* monoclinic InTa(PO4)2(SO4) (Cc): r²SCAN shifted to the HSE06 gap refractive index for 589 nm light polarised parallel to the b-axis 1.68, RI at 589 nm (17° from the c axis) 1.68, index of refraction at 48° to the a-axis for a wavelength of 589 nm 1.71
* hexagonal Ba2RhNbO6 (P6_3/mmc): r²SCAN shifted to the HSE06 gap index of refraction at 589 nm for light polarized perpendicular to the c-axis 2.45, refractive index along the c axis at 589 nm 2.53
* K3MoH8 (I-42m): r²SCAN shifted to the HSE06 gap index of refraction at 589 nm for light polarized perpendicular to the c-axis 1.79, refractive index along the c axis at 589 nm 1.78
* hexagonal W2TeSe3 (P-6m2): r²SCAN+rVV10 shifted to the HSE06 gap index of refraction at 589 nm for light polarized perpendicular to the c-axis 4.41, refractive index along the c axis at 589 nm 3.45
* monoclinic LaYO2(O2) (Cm): r²SCAN shifted to the HSE06 gap refractive index for 589 nm light polarised parallel to the b-axis 1.93, RI at 589 nm (44° from the c axis) 1.94, index of refraction at 36° to the a-axis for a wavelength of 589 nm 2.06
* orthorhombic Cs4ICl3 (Cmmm): r²SCAN+rVV10 shifted to the HSE06 gap a-axis refractive index at 589 nm 1.65, refractive index for 589 nm light polarised parallel to the b-axis 1.64, refractive index along the c axis at 589 nm 1.64
* rhombohedral MgIn2S4 (R-3m): r²SCAN+rVV10 shifted to the HSE06 gap index of refraction at 589 nm for light polarized perpendicular to the c-axis 2.43, refractive index along the c axis at 589 nm 2.61
* monoclinic LaTa2O5N (P2_1): r²SCAN shifted to the HSE06 gap refractive index for 589 nm light polarised parallel to the b-axis 2.27, index of refraction at 3° to the a-axis for a wavelength of 589 nm 2.31, refractive index at 589 nm nearly normal to the ab plane 2.49
* orthorhombic Rb2Al2O(OH)6 (Aea2): r²SCAN shifted to the HSE06 gap a-axis refractive index at 589 nm 1.53, refractive index for 589 nm light polarised parallel to the b-axis 1.53, refractive index along the c axis at 589 nm 1.52
* Cs2RbInP2 (Ibam): r²SCAN+rVV10 shifted to the HSE06 gap a-axis refractive index at 589 nm 3.00, refractive index for 589 nm light polarised parallel to the b-axis 2.88, refractive index along the c axis at 589 nm 3.12
* rhombohedral RhNb3(PO4)6 (R3): r²SCAN shifted to the HSE06 gap index of refraction at 589 nm for light polarized perpendicular to the c-axis 1.89, refractive index along the c axis at 589 nm 1.88
* orthorhombic C8H9IO2 (Cmc2_1): r²SCAN+rVV10 shifted to the HSE06 gap a-axis refractive index at 589 nm 1.89, refractive index for 589 nm light polarised parallel to the b-axis 1.79, refractive index along the c axis at 589 nm 1.78
* monoclinic Ra2Cu(OH)6 (P2_1/c): r²SCAN shifted to the HSE06 gap index of refraction at 9° to the a-axis for a wavelength of 589 nm 1.70, refractive index for 589 nm light polarised parallel to the b-axis 1.71, refractive index at 589 nm nearly normal to the ab plane 1.73
* triclinic Ge2VF8 (P-1): r²SCAN+U+rVV10 shifted to the HSE06 gap refractive index nearly perpendicular to (100) at a wavelength of 589 nm 1.68, principal refractive index at 589 nm (13° from b) 1.82, RI at 589 nm (7° from the c axis) 1.86
* orthorhombic Ba2ZrSeS3 (Immm): r²SCAN+rVV10 shifted to the HSE06 gap a-axis refractive index at 589 nm 2.87, refractive index for 589 nm light polarised parallel to the b-axis 2.98, refractive index along the c axis at 589 nm 2.84
* rhombohedral Li2CaPuO6 (R-3): r²SCAN shifted to the HSE06 gap index of refraction at 589 nm for light polarized perpendicular to the c-axis 2.36, refractive index along the c axis at 589 nm 2.17
* KTi2Cl7 (P21/m): r²SCAN+U+rVV10 shifted to the HSE06 gap index of refraction at 30° to the a-axis for a wavelength of 589 nm 1.83, RI at 589 nm (31° from the c axis) 1.95, refractive index for 589 nm light polarised parallel to the b-axis 1.97
* monoclinic Na3ScCr2O6 (C2/m): r²SCAN+U shifted to the HSE06 gap n(589 nm, E ⊥ ab) 1.84, a-axis refractive index at 589 nm 1.98, refractive index for 589 nm light polarised parallel to the b-axis 1.98
* MgNiGeO4 (Imma): r²SCAN+U shifted to the HSE06 gap a-axis refractive index at 589 nm 1.86, refractive index for 589 nm light polarised parallel to the b-axis 1.89, refractive index along the c axis at 589 nm 1.88
* scheelite LiHoF4: r²SCAN shifted to the HSE06 gap index of refraction at 589 nm for light polarized perpendicular to the c-axis 1.49, refractive index along the c axis at 589 nm 1.50; vs expt.: refractive index = 1.464 (scheelite, in the basal plane), refractive index = 1.498 (single crystal, at 589 nm, along c)
* rhombohedral BiMn2ScO6 (R3): r²SCAN+U shifted to the HSE06 gap index of refraction at 589 nm for light polarized perpendicular to the c-axis 2.72, refractive index along the c axis at 589 nm 3.74
* monoclinic C10H6I2 (Cc): r²SCAN+rVV10 shifted to the HSE06 gap RI at 589 nm (31° from the c axis) 2.15, refractive index for 589 nm light polarised parallel to the b-axis 2.29, index of refraction at 24° to the a-axis for a wavelength of 589 nm 2.73
* monoclinic CsMn3O6 (C2): r²SCAN+U shifted to the HSE06 gap RI at 589 nm (6° from the c axis) 1.88, refractive index nearly perpendicular to (100) at a wavelength of 589 nm 2.18, refractive index for 589 nm light polarised parallel to the b-axis 2.28
* KNaAgBr3 (P21/m): r²SCAN+rVV10 shifted to the HSE06 gap refractive index at 589 nm nearly normal to the ab plane 1.80, refractive index for 589 nm light polarised parallel to the b-axis 1.82, index of refraction at 7° to the a-axis for a wavelength of 589 nm 1.83
* trigonal KPbSbBr6 (P-31c): r²SCAN+rVV10 shifted to the HSE06 gap index of refraction at 589 nm for light polarized perpendicular to the c-axis 2.22, refractive index along the c axis at 589 nm 2.19
* orthorhombic Rb2O2 (Cmce): r²SCAN shifted to the HSE06 gap a-axis refractive index at 589 nm 1.59, refractive index for 589 nm light polarised parallel to the b-axis 1.69, refractive index along the c axis at 589 nm 1.64
* rhombohedral Na3Dy3HfS8 (R-3m): r²SCAN shifted to the HSE06 gap index of refraction at 589 nm for light polarized perpendicular to the c-axis 2.47, refractive index along the c axis at 589 nm 2.25
* orthorhombic Au4BrCl3 (Cmm2): r²SCAN+rVV10 shifted to the HSE06 gap a-axis refractive index at 589 nm 2.52, refractive index for 589 nm light polarised parallel to the b-axis 2.53, refractive index along the c axis at 589 nm 2.32
* EuSbO2Br (Cmcm): r²SCAN shifted to the HSE06 gap a-axis refractive index at 589 nm 2.28, refractive index for 589 nm light polarised parallel to the b-axis 2.20, refractive index along the c axis at 589 nm 2.24
* rhombohedral KIn2AcBr6 (R3): r²SCAN+rVV10 shifted to the HSE06 gap index of refraction at 589 nm for light polarized perpendicular to the c-axis 2.02, refractive index along the c axis at 589 nm 1.99
* monoclinic BaZrGeO5 (C2/c): r²SCAN shifted to the HSE06 gap refractive index nearly perpendicular to (100) at a wavelength of 589 nm 1.85, refractive index for 589 nm light polarised parallel to the b-axis 1.89, RI at 589 nm (8° from the c axis) 1.93
* Sb2TeSe2 (R3m): r²SCAN+rVV10 shifted to the HSE06 gap index of refraction at 589 nm for light polarized perpendicular to the c-axis 5.12, refractive index along the c axis at 589 nm 6.34